Calculated properties

α-quartz SiO2(0001) surface with 9.7 geminal silanols/nm², band of the Si-O stretch of O bonded to Hf and Si (mixed with the Hf-O stretch of O bonded to Hf and Si; one mode per cell) at the reacting site after the step O-H* + HfCl4 → O-HfCl3* + HCl, slab model with a cell area of 1.4 nm² by rev-vdW-DF2 (remark: such values missed their lab check in r2SCAN+rVV10; the product may have lower forms) => harmonic wavenumber 1003 cm-1
amorphous oxide of Ga and Zn in the atomic ratio 2:1, O atom (bonded to 2 Ga and 1 Zn; 3.35 Å from the defect) at an O vacancy (charge +2; the missing O was bonded to 2 Ga and 1 Zn; nearest metals Zn at 1.9 Å, Ga at 2.5 Å, Ga at 2.8 Å, Ga at 2.8 Å and Ga at 3.2 Å) by HSE06 on r²SCAN geometries (remark: such values missed their lab check; a learned potential made the glass) => quadrupole coupling C_Q of ¹⁷O 5.07 MHz
SiH3N(CH3)2* dissociation into SiH2N(CH3)2* and H* on Si-terminated NbSi2(10-12) with 16.3 preadsorbed F atoms per nm², periodic surface cell of 1.53 square nanometres by RPBE//rev-vdW-DF2 (remark: the surface itself rearranges; it may split as it lands; the layer has a lower arrangement that the search missed; the layer rearranges into a higher form than its reference, and a lower one may exist; may include a further rebuilding of the surface) => activation barrier from the adsorbed reactant 1.30 eV
MoP (P-6m2), Si migration by the vacancy mechanism, on Mo's site, paired with a vacancy of Mo by PBEsol on r²SCAN geometries (remark: not checked against measurements; a structure wasn't relaxed in its final electronic state) => solute-vacancy binding energy (positive if they attract) 0.47 eV
interstitial O atom in the vicinity of the a-HfO2/a-InGaZnO4 interface, 0.8 Å into the amorphous HfO2 layer from interface #2, charge-0 geometry bonded to 1 Hf + 1 In + 1 O, charge--2 geometry bonded to 3 Hf + 1 In by hybrid DFT (HSE06) (remark: one site in one model; not converged with the cell's size; this method missed its lab check) => effective correlation energy U (charge -1) -0.41 eV
amorphous In-Ga oxide (In:Ga = 1:5), O atom (bonded to 3 Ga; to 4 Ga without the defect; 2.50 Å from the defect) at an O vacancy holding one H (charge -1; as H on metal; the missing O was bonded to 3 Ga; nearest metals Ga at 1.4 Å, Ga at 1.9 Å, Ga at 2.0 Å, Ga at 3.2 Å and Ga at 3.5 Å) by DFT (r2SCAN) (remark: such values missed their lab check; a learned potential made the glass; metals trap two of the electrons, and in HSE06 such forms are almost never as stable as charge +1; the sign means little, as η is near 1) => quadrupole coupling C_Q of ¹⁷O -5.33 MHz, field-gradient asymmetry η 0.95
4H-SiC(000-1) with one H on each top C atom, after adsorbing 6.1 O per nm², removal of one surface atom as Si(g), in-plane supercell area: 0.98 nm2 by HSE06//r²SCAN+rVV10 (remark: not checked against measurements; a rebuilt layer, which a real surface needn't reach; an upper bound; on the hexagonally stacked one of this polytype's two terraces; this coverage is unstable against its neighbours, or a lower structure was missed) => removal energy (at the easiest site found, with any ligands taken from the surface) 9.71 eV
amorphous oxide of In and Zn in the atomic ratio 2:1, O atom (bonded to 2 In and 1 Zn; to 3 In and 1 Zn without the defect; 3.92 Å from the defect) at interstitial H (charge +1; as a hydroxyl; nearest metals Zn at 2.3 Å, Zn at 2.4 Å, In at 2.7 Å, Zn at 2.9 Å and In at 2.9 Å) by HSE06 on r²SCAN geometries (remark: such values missed their lab check; a learned potential made the glass) => quadrupole coupling C_Q of ¹⁷O 2.62 MHz
Ru(0001), with a quarter layer of O in hcp hollows (2×2), band of the bend of CH bonded to two C and Ru (the 6th highest in wavenumber of 7 such; 4 modes per cell) at the reacting site after the step RuCp2 → Ru(C5H5)* + C5H5*, slab model with a cell area of 1.0 nm² by DFT (PBEsol) (remark: such values missed their lab check in r2SCAN+rVV10; the product may have lower forms) => harmonic wavenumber (intensity-weighted mean) 867 cm-1
h-BN (P63/mmc), B–C complex (BN–CN), q = 0, S = 1/2, approximately C1 symmetry, experimental lattice by r²SCAN on HSE06 geometries => net spin on all the B atoms 0.77 electrons, net spin on all the C atoms 0.08 electrons, net spin on all the N atoms 0.15 electrons
amorphous MgSiO3, one Kr atom, at one cell's bottleneck, in a ring of 4 Mg, 3 Si and 7 O atoms, centred 1.56 Å from the nearest atom of the undisturbed glass, closest contact Kr to O 2.58 Å, at the transition state by r²SCAN+rVV10 (remark: a learned potential made the glass; bonds of the glass change; a lower path may be missing) => harmonic wavenumber of the guest with the glass held still (highest mode) 220 cm-1, harmonic wavenumber of the guest with the glass held still (2nd highest mode) 110 cm-1
clean rutile TiO2 (110) surface, ordered monolayer of the carboxylic acid C13H10O2 (R-COOH → RCOO* + H*, R = biphenyl-4-yl, H* on a surface anion), 2.61 molecules/nm², 1 per cell by rev-vdW-DF2 (remark: this kind of calculation missed its lab check; sensitive to the slab's thickness) => monolayer thickness (from the uncoated surface's top atom to the molecules', not counting H) 6.5 Å
HfO2 (Pca21), C–Si complex (CO–SiHf), charge +4, at a 4-fold site of O, C1 symmetry, atom: the defect's Si, with 4 O, 1 C and 1 Hf as neighbours by DFT (r2SCAN) => single-atom (Einstein) wavenumber (stiffest axis, with all other atoms held) 684 cm-1, single-atom (Einstein) wavenumber (middle axis, with all other atoms held) 624 cm-1, single-atom (Einstein) wavenumber (softest axis, with all other atoms held) 436 cm-1
the (44-81) twin boundary in WC-type TaN by DFT (r2SCAN) (remark: a lower structure may exist) => radius of the largest interstitial hole, to the nearest nucleus 2.20 Å
hexagonal La2O3 (P-3m1), Ge–Zr complex (GeLa–ZrLa), charge -2, atom: O with 1 Zr at 2.03 Å and 2 La at 2.32 to 2.33 Å, 2.0 Å from the defect by DFT (r2SCAN) => Bader charge of O (ground state) -1.32 e, change in the Bader charge of O (from the perfect crystal) 0.05 e
substitutional N on an O site near the amorphous Al2O3/amorphous InGaZnO4 interface, at a depth of 6.5 Å in amorphous InGaZnO4 from interface 1 by hybrid DFT (HSE06) (remark: one site in one model; a metastable level; the glass itself may hold the carrier; includes a wider rearrangement of the stack; an unsure charge correction; its depth differs with its charge; this method missed its lab check) => transition level above valence band of amorphous InGaZnO4 (+7/+6) 2.30 eV